Simulation summary

WC predicts that Bi2Ir2O7 pyrochlore (+1.5% biaxial strain in the (111) plane) has a mean density of states in a window of roughly ±0.4 eV centred on E_F of 0.346 states/eV per atom, a total energy per atom referenced to zero strain of 5.501 meV atom⁻¹ and an avg. in-plane stress (+ = tension) of 4.921 GPa.

PBEsol gives tetragonal InTi3 in P4/mmm (remark: doubtful) a mean Fermi velocity ⟨v_F⟩ of 1.925 10⁵ m/s.

r2SCAN gives W6Cu7 in R-3m a ΔH_f of 0.26 eV atom⁻¹.

PBEsol+DMFT predicts that orthorhombic O2Sn2Ti5V in Amm2 (at 9 GPa) has a calculated E_g of 0.00 eV.